Calculated properties

With r2SCAN+rVV10, we obtain for nitrogen incorporated on the sulfur sublattice (N_S) (next to 3 Mo) in ordered W₀.₅Mo₀.₅STe (#160) (1/8 substitution) (remark: doubtful: the moment doesn't fit the electron count, so bands are partly filled on this k-mesh) a net spin moment of the cell of 0.778 μB and a largest spin moment on one atom of 0.136 μB.

Calculations on Ni substituting for Cu in CuInTe2 (I-42d) (1 in 10) with r2SCAN+rVV10 yield a net spin moment of the cell of 1 μB and a largest spin moment on one atom of 0.784 μB.